Calculated properties

Q: What does r²SCAN ΔSCF give for an O atom (of a hydroxyl; neighbours Zn at 2.09 Å (which has 4 O), Ga at 2.11 Å (5 O), In at 2.15 Å (5 O); H at 0.993 Å; 0.99 Å from the defect) at interstitial H (charge +1; as a hydroxyl; nearest metals Zn at 2.5 Å, In at 2.6 Å, Zn at 2.6 Å, Ga at 2.7 Å and Zn at 2.9 Å) in low-density amorphous structure of InGaZnO4 at 5.53 grams per cubic centimetre (remark: a learned potential made the glass; the structure isn't a minimum in HSE06; includes a lasting rearrangement of the glass; without the cell's charged background, about 0.2 eV higher per unit of positive charge)?
A: The oxygen 1s core-level binding energy minus its mean value in the film without defects is 1.45 eV.